First-principles data

1. rhombohedral MnWI6 (space group R-3): r2SCAN+U+rVV10 volume 34 Å3/atom
2. rhombohedral Li4CoFe3O8 (space group R-3m): r2SCAN+U E_f -1.8 eV/atom
3. trigonal Ba2Ac3As4 (space group P-3m1): r²SCAN volume 40 Å3/atom
4. Hf2ON2 (space group Pnma): r2SCAN+rVV10 volume 11 Å3/atom
5. trigonal silver iodide (space group P-3m1): r2SCAN+rVV10 ρ_calc 6.11 g/cc, E_coh per atom 2.58 eV/atom; vs lab value: AgI (phase not stated): cohesive energy 108.3 kcal/mol, or 2.348 eV per atom; AgI (α (hexagonal), P63mc): density 5.683 g/cm³ (303 K)
6. trigonal Gd2GeI2 (space group P-3m1): r2SCAN+rVV10 E_f -1.4 eV/atom
7. Na2Si3O7 (space group C2/c), compare: mixture: LDA against the same mixture ΔE_LDA vs. competing-phase mixture 9 meV atom⁻¹
8. rhombohedral As2Te2Se (space group R3m): HSE computed direct band gap 0.60 eV
9. cubic rubidium hexafluorotantalate (space group Fm-3m): HSE total magnetic moment per atom 0.0 μB per atom
10. orthorhombic NbGa4 (space group Cmcm): GGA-PBE E_f -0.1 eV/atom
11. tetragonal LiSr2FeN2 (space group P4_2/mnm), element: Fe: PBEsol+U+V (U and V by linear response) PBEsol+U+V band gap 0.77 eV
12. orthorhombic Rb3TaTe4 (space group Cmc2_1): GGA-PBE total magnetic moment per atom 0.0 μB per atom
13. orthorhombic distrontium cerate (space group Pbam): r²SCAN shear modulus μ 50 GPa, Young's modulus 129 GPa
14. rhombohedral Bi2CoMnO6 (space group R3): r2SCAN+U E_f -1.5 eV/atom
15. CsCd3ScTe5 (space group R3m): r²SCAN ρ_calc 5.33 g/cc, decomposition energy ΔEd (compound minus competing phases) 32 meV atom⁻¹, E_coh per atom 2.84 eV/atom
16. GeSi2O6 (space group P43212): an optimally tuned hybrid (PBE-based, with a spin-orbit correction) computed Eg^dir − Eg (optimally tuned hybrid) 0.00 eV